DFT results

crystal, system, functional, remark, mean tilt of the tails from the surface normal [degrees]
Ta-terminated (0001) face of θ-TaN, "ordered monolayer of the thiol C6H6S (R-SH → RS* + ½ H2, R = phenyl), grafting density 4.48 molecules/nm², 2 per simulation cell", rev-vdW-DF2, "this kind of calculation missed its lab check; such tilts were far too large; a ring has leant over, and binds through its carbons", 48
"bare WC(0001), ending in W", "ordered monolayer of the carboxylic acid C13H26O2 (R-COOH → RCOO* + ½ H2, R = dodecyl), grafting density 3.9 molecules/nm², 2 per simulation cell", rev-vdW-DF2, "this kind of calculation missed its lab check; such tilts were far too large; a carboxylate has bent over, and binds through its carbon too", 46
clean h-La2O3(0001) surface, "ordered monolayer of the sulfonic acid C8H18O3S (R-SO3H → RSO3* + H*, R = octyl, H* on a surface anion), grafting density 4.99 molecules/nm², 2 per simulation cell", rev-vdW-DF2, this kind of calculation missed its lab check; such tilts were far too large; includes a rearrangement of the surface, 11.5
clean ruthenium (0001) surface, "ordered monolayer of the phosphonic acid C6H6F9O3P (R-PO(OH)2 → RPO3H* + ½ H2, R = 1H,1H,2H,2H-perfluorohexyl), grafting density 3.17 molecules/nm², 2 per simulation cell", rev-vdW-DF2, this kind of calculation missed its lab check; such tilts were far too large, 49
clean copper (100) surface, "ordered monolayer of the phosphonic acid C11H23O3P (R-PO(OH)2 → RPO3H* + ½ H2, R = undec-10-enyl), grafting density 5.26 molecules/nm², 2 per simulation cell", rev-vdW-DF2, "this kind of calculation missed its lab check; such tilts were far too large; a proton has passed between the heads, so the equation gives their average form", 24.5
bare (100)-oriented TiC surface, "ordered monolayer of the carboxylic acid C7H6O2 (R-COOH → RCOO* + ½ H2, R = phenyl), grafting density 3.06 molecules/nm², 2 per simulation cell", rev-vdW-DF2, this kind of calculation missed its lab check; such tilts were far too large, 2.5
bare (0001) surface of α-Al2O3, "ordered monolayer of the carboxylic acid C5H10O2 (R-COOH → RCOO* + H*, R = butyl, H* on a surface anion), grafting density 3.41 molecules/nm², 2 per simulation cell", rev-vdW-DF2, this kind of calculation missed its lab check; such tilts were far too large, 62
"bare tetragonal SrTiO3(001), TiO2-ended", "ordered monolayer of the thiol C8H18S (R-SH → RS* + H*, R = octyl, H* on a surface anion), 4.95 molecules per nm², 3 per cell", rev-vdW-DF2, "this kind of calculation missed its lab check; such tilts were far too large; protons moved, so the layer isn't quite the equation's product", 28.7
bare RuAl(110), "ordered monolayer of C6H6O (R-OH → RO* + ½ H2, R = phenyl), 3.19 molecules per nm², 2 per cell", rev-vdW-DF2, "this kind of calculation missed its lab check; r2SCAN+rVV10's magnetism here may be an artefact; such tilts were far too large; a ring has leant over, and binds through its carbons", 47
uncovered (110) surface of SnO2 with the rutile structure, "ordered monolayer of the amine C12H27N (R-NH2 → RNH2*, R = dodecyl), grafting density 4.66 molecules/nm², 2 per simulation cell", rev-vdW-DF2, this kind of calculation missed its lab check; sensitive to the slab's thickness; such tilts were far too large; not every molecule is bonded to the surface, 37.5
clean silver (111) surface, "ordered monolayer of the thiol C11H22S (R-SH → RS* + ½ H2, R = undec-10-enyl), grafting density 5.56 molecules/nm², 2 per simulation cell", rev-vdW-DF2, this kind of calculation missed its lab check; without the metal adatoms that real thiolates bind; such tilts were far too large, 23
bare (10-10)-oriented GaN surface, "ordered monolayer of the carboxylic acid C13H23F3O2 (R-COOH → RCOO* + H*, R = 12,12,12-trifluorododecyl, H* on a surface anion), grafting density 2.43 molecules/nm², 2 per simulation cell", rev-vdW-DF2, this kind of calculation missed its lab check; such tilts were far too large, 65
"hydroxylated wurtzite ZnO(0001), with 5.6 bridging OH per nm²", "ordered monolayer of the silanetriol C6H8O3Si (O-H* + R-Si(OH)3 → O-Si(OH)2R* + H2O, R = phenyl), grafting density 3.7 molecules/nm², 2 per simulation cell", rev-vdW-DF2, "this kind of calculation missed its lab check; the polar slab has an unscreened field; such tilts were far too large; the silanes aren't cross-linked; protons moved, so the layer isn't quite the equation's product; includes a rearrangement of the surface", 17
uncovered (110) surface of TiO2 with the rutile structure, "ordered monolayer of the sulfonic acid C8H18O3S (R-SO3H → RSO3* + H*, R = octyl, H* on a surface anion), grafting density 5.23 molecules/nm², 2 per simulation cell", rev-vdW-DF2, "this kind of calculation missed its lab check; sensitive to the slab's thickness; such tilts were far too large; not every molecule is bonded to the surface; protons moved, so the layer isn't quite the equation's product", 21.5